Calculated properties

Formula  System  Theory  Average bond length for the stretching mode [Å]  Cartesian IFC between the bonded atoms in the bond direction [eV/Å²]  Contrib. of named motion to band [%]
OH-terminated α-cristobalite SiO2(101) with 4.9 single Si-OH groups per nm²  band of the Si-O stretch of O bonded to Si and Zn (mixed with the Zn-O stretch of O bonded to Si and Zn; one mode per cell) at the reacting site before the step Zn-O-H* + HfCl4 → Zn-O-HfCl3* + HCl (earlier: ZnMe2 binds at O-H and loses Me as CH4, then H2O replaces the grafted group's Me with OH, releasing CH4), 1.6 nm² cell  r²SCAN+rVV10  1.587  32.7  77